DFT results

orthorhombic nickel monosilicide (space group Pnma), nickel-vacancy-assisted migration of nickel-site manganese, path: the lowest for long-range travel; DFT (PBEsol) (remark: a rival form or path lies close; not checked against measurements); migration barrier at a hydrostatic volumetric strain of -1.5% 2.445 eV; migration barrier at a hydrostatic volumetric strain of +1.5% 2.329 eV; migration energy at -1% strain under uniaxial stress along [100] 2.337 eV; migration energy at +1% strain under uniaxial stress along [100] 2.415 eV
MgO (space group Fm-3m), B migration by the interstitial mechanism, path: the lowest for long-range travel, charge +3; DFT (r2SCAN) (remark: not checked against measurements); migration barrier at a hydrostatic volumetric strain of -1.5% 2.709 eV; migration barrier at a hydrostatic volumetric strain of +1.5% 2.525 eV; diffusion barrier with -2% equibiaxial strain applied in the (001) plane (most favourable orientation) 2.531 eV; diffusion barrier with +2% equibiaxial strain applied in the (001) plane (most favourable orientation) 2.090 eV; lowest migration barrier over all orientations with uniaxial stress along [110] giving -1% strain 2.600 eV; lowest migration barrier over all orientations with uniaxial stress along [110] giving +1% strain 2.400 eV